When Co4Pd in R-3m, no. 166 is calculated with DFT-r2SCAN, the net moment is 1.6 μB/atom.
When IrPt3Ni3 in R-3 is calculated with DFT-PBEsol, the net moment is 0.2 μB/atom.
We ran rMS-RPBEl on Co2PdPtNi5 in Cm, no. 8 and found that its net moment is 0.9 μB/atom.
We ran DFT-HSE06 on the (11-20) facet of CoPt2Cu2 in R3m, no. 160 (8.0 Å slab) and found that its net moment is 0.5 μB/atom.
We ran DFT-HSE06 on the (001) facet of clinopyroxene SrCoGe2O6 (10.5 Å slab) and found that its net moment is 0.3 μB/atom.
When the (100) surface of UIr2Ge2 in P4/nmm (8.3 Å film) is calculated with DFT-PBEsol (remark: not the ground state), the net moment is 0.3 μB/atom.
When the (100) facet of RbMgMnCl6 in C2, no. 5 (6.5 Å slab) is calculated with DFT-r2SCAN, the net moment is 0.4 μB/atom.
When V2Ru4GaSi in P42/mmc, no. 131 is calculated with LDA (VWN), the net moment is 0.0 μB/atom.
When PrCoGe3 in I4mm, no. 107 is calculated with EV93, the net moment is 0.4 μB/atom.
We ran DFT (LDA) on the (110) facet of Hf5MnRh4 in P4/mmm, no. 123 (9.0 Å slab) and found that its net moment is 0.1 μB/atom.
We ran DFT-r2SCAN on Co8Si in I4/mmm and found that its net moment is 1.5 μB/atom.
When a (110) thin film of Ba3Ga2 (around 12 angstroms thick, outermost barium swapped out for europium) is calculated with DFT-PBEsol, the net moment is 0.7 μB/atom.